Formula  Space group  System  Theory  Result
Zr₆AuBi₂  #189  (213̄0) face  r2SCAN  surface energy γ 1.53 J m⁻²
YPt₅As  #123  -  r2SCAN  magnetization M 0.00 μ_B/atom